We ran r2SCAN on Mo(100)|MnO|MnO|MgO at −0.3% strain and found that its work function (WF) is 2.99 eV, its E_ord is -66.9 meV, its film force per unit width is 4.57 N/m and its interfacial work of separation is 3.48 J/m2.

We ran PBE on hexagonal Y5La4Ba in No. 187 and found that its volumetric mass density is 5.24 g cm⁻³, its cohesive energy per atom is 3.94 eV per atom and its density of states at the Fermi level is 1.48 per eV per atom.

We ran r2SCAN+rVV10 on triclinic Re2WSe4 in No. 2 and found that its ΔE_f is -0.49 eV per atom.

When rhombohedral NiCaF6 in No. 148 is calculated with DD-r2SCANH, the lowest direct band-to-band transition energy minus band gap in DD-r2SCANH is 0.07 eV.